Computed values

Formula, Space group, Case, Theory, Result
LiMnAsO₅, P-1, -, PBEsol+DMFT, largest long-lived d-shell local moment in the paramagnetic state 2.916 μ_B; largest instantaneous d-shell moment m_inst 3.112 μ_B
La5ZrZn6Sn6, P31m, close pair, PBEsol, "near-Fermi-level density of states (DOS, window half-width ≈ 0.4 eV) 0.354 states/eV per atom; pair interaction energy E_int (negative values indicate attraction) -0.531 eV"
Al4PAsSb2, P3m1, "(11-20) surface, 4.1 Å film", EV93, ionization potential (IP) 5.2 eV
CaSb₂O₄, C2/m, "2D form, 2 layers thick", HISS, m_e* 0.77 m_0
Fe₅Sn, P2/m, -, PBEsol, magnetic moment 1.7 μB per atom
Sn₂ZrTiO₆, I4mm, -, PBEsol, density ρ 5.838 g/cm^3; average distance from each atom to its closest neighbor 2.001 Å; lattice parameter a 5.561 Å; lattice constant c 8.690 Å; ⟨d_NN⟩ for Ti 1.763 Å
YRuPbSi, P2₁/m, -, r2SCAN, "near-Fermi-level density of states (DOS, window half-width ≈ 0.4 eV) 0.352 states/eV per atom"
Ta₈Ru, I4/mmm, -, MACE-MPA-0 (machine-learned potential), formation energy per atom -0.1 eV atom⁻¹
PdAuCu₃, C2/c, -, TASK, calculated bandgap 0.0 eV
Ti₂WIn, P4/mmm, "neutral vacancy on the Ti sublattice (V_Ti), 32-atom supercell", r2SCAN+SOC, "near-Fermi-level density of states (DOS, window half-width ≈ 0.4 eV) 0.662 states/eV per atom"
Fe₁₄GaGe, Cmmm, "neutral vacancy on the Fe sublattice (V_Fe) (site 1 of 6), 32-atom supercell", PBEsol, "near-Fermi-level density of states (DOS, window half-width ≈ 0.4 eV) 0.970 states/eV per atom; spin polarization near the Fermi level -4.89 %; total spin magnetic moment of the cell 57.5 μ_B; largest single-site spin moment (m_max) 2.462 μ_B"
(010) Fe₁₁Si surface, Cmmm, film 5.9 angstroms in thickness, PBEsol, calculated bandgap 0.0 eV